First-principles data

Formula  System  Method  Remark  Shortest bond from adsorbate H to surface Ir [Å]
H adatom on the Ir(111) surface with an initial O areal density of 9.7 nm⁻²  1.03 nm² cell  rev-vdW-DF2  the layer rearranges into a higher form than its reference, and a lower one may exist; the search may have missed a lower arrangement of the layer  1.60